Simulation summary

DD-PBE0 on HSE06 geometries gives the nitrogen-niobium pair (N$_\text{O}$–Nb$_\text{Hf}$) in baddeleyite-type hafnium oxide (charge -1, spin 1/2, on the O site with 4 Hf at a mean 2.20 Å, about C1 symmetry, nucleus: O with 2 Hf at 2.03 to 2.12 Å and 1 Nb at 2.10 Å, 2.1 Å from the atom with the most spin) an a$_{iso}$(¹⁷O) of 3.62 MHz, a uniaxial hyperfine constant b of the oxygen-17 nucleus (A∥ = a + 2b) of -2.91 MHz and a ∫(ρ↑ − ρ↓) dV over the atom's Voronoi cell of 0.030 electrons.
DD-PBE0 on HSE06 geometries predicts that Ca on Al's site next to Ga on Al's site in α-Al2O3 (R-3c) (charge 0, spin 1/2, about C1 symmetry, nucleus: O with 4 Al at 1.86 to 1.99 Å, 2.56 Å from the atom with the most spin) has an a$_{iso}$(¹⁷O) of -5.68 MHz, a uniaxial hyperfine constant b of the oxygen-17 nucleus (A∥ = a + 2b) of -6.00 MHz, an eQV_zz/h at the ¹⁷O nucleus of 2.09 MHz and a ∫(ρ↑ − ρ↓) dV over the atom's Voronoi cell of 0.031 electrons.
r²SCAN on HSE06 geometries gives the tantalum-yttrium pair (Ta$_\text{Zr}$–Y$_\text{Zr}$) in monoclinic zirconia (charge +1, spin 1/2, about C1 symmetry, nucleus: O with 3 Zr at 2.07 to 2.18 Å, 2.68 Å from the atom with the most spin) (remark: in a test radical the isotropic part was over 25% off the all-electron value) an a$_{iso}$(¹⁷O) of -14.0 MHz and a uniaxial hyperfine constant b of the oxygen-17 nucleus (A∥ = a + 2b) of -13.8 MHz.
r²SCAN on HSE06 geometries predicts that the tungsten-hydrogen pair (W$_\text{Hf}$–H$_\text{i}$) in HfZrO$_{4}$ (HZO) (Pc, No. 7) (polar orthorhombic phase, Hf and Zr in alternate (001) planes, charge 0, spin 1/2, about C1 symmetry, nucleus: O with 1 Hf at 2.10 Å, 1 H at 2.11 Å, 2 Zr at 2.15 to 2.26 Å and 1 W at 2.22 Å, 2.22 Å from the atom with the most spin) (remark: in a test radical the isotropic part was over 25% off the all-electron value) has an a$_{iso}$(¹⁷O) of 2.23 MHz and a uniaxial hyperfine constant b of the oxygen-17 nucleus (A∥ = a + 2b) of -2.17 MHz.
PBEsol on HSE06 geometries gives the aluminum-vacancy pair (Al$_\text{Ge}$–v$_\text{O}$) in α-quartz germanium dioxide (charge 0, spin 1/2, about C1 symmetry, nucleus: O with 2 Ge at 1.74 Å, 4.43 Å from the atom with the most spin) an a$_{iso}$(¹⁷O) of -10.6 MHz, a uniaxial hyperfine constant b of the oxygen-17 nucleus (A∥ = a + 2b) of -1.32 MHz, an eQV_zz/h at the ¹⁷O nucleus of -7.42 MHz and a ∫(ρ↑ − ρ↓) dV over the atom's Voronoi cell of 0.009 electrons.
HSE06 predicts that the aluminum-fluorine pair (Al$_\text{Si}$–F$_\text{O}$) in zircon-type ZrSiO$_{4}$ (charge -1, spin 1/2, about Cs symmetry, nucleus: O with 1 Si at 1.61 Å and 2 Zr at 2.19 to 2.21 Å, 2.21 Å from the atom with the most spin, mean of 2 alike) has an a$_{iso}$(¹⁷O) of 6.08 MHz, a uniaxial hyperfine constant b of the oxygen-17 nucleus (A∥ = a + 2b) of -1.86 MHz, a ∫(ρ↑ − ρ↓) dV over the atom's Voronoi cell of 0.041 electrons, a s-orbital spin population in the atom's PAW sphere of -0.001 electrons and a PAW-sphere p spin population of the atom of 0.002 electrons.
HSE06 gives the tin-oxygen pair (Sn$_\text{Ga}$–O$_\text{i}$) in monoclinic gallium oxide (charge 0, spin 1/2, on the Ga site with 6 O at a mean 2.00 Å, about C1 symmetry, nucleus: O with 2 Ga at 1.86 to 1.91 Å, 1 Sn at 2.05 Å and 1 O at 2.11 Å, 2.11 Å from the atom with the most spin) (remark: this charge is never the stable one) an a$_{iso}$(¹⁷O) of -43.7 MHz, a uniaxial hyperfine constant b of the oxygen-17 nucleus (A∥ = a + 2b) of -38.5 MHz, an eQV_zz/h at the ¹⁷O nucleus of 2.24 MHz, a quadrupole asymmetry parameter of 0.64, a ∫(ρ↑ − ρ↓) dV over the atom's Voronoi cell of 0.208 electrons and a s-orbital spin population in the atom's PAW sphere of 0.007 electrons.
r²SCAN on HSE06 geometries gives C on O's site next to Zr on Si's site in alpha-quartz SiO2 (P3221) (charge +1, spin 1/2, about C1 symmetry, nucleus: O with 2 Si at 1.60 to 1.61 Å, 3.12 Å from the atom with the most spin) (remark: a lower, rearranged state exists; in a test radical the isotropic part was over 25% off the all-electron value) an a$_{iso}$(¹⁷O) of -5.40 MHz and a uniaxial hyperfine constant b of the oxygen-17 nucleus (A∥ = a + 2b) of -1.24 MHz.